{"formula": "antifluorite dimagnesium germanide", "case": "Ge_Mg[0] defect, 24-atom supercell, Ge-rich conditions", "xc": "revTPSS", "remark": "doubtful: it includes the strain energy of another functional's geometry", "energy of formation [eV]": 0.69}
{"formula": "Ta3Cu", "sg": "Pm-3m, no. 221", "case": "(111) surface, 9.3 Å thin film", "xc": "ADP (force field)", "E_surf [J/m²]": 2.13}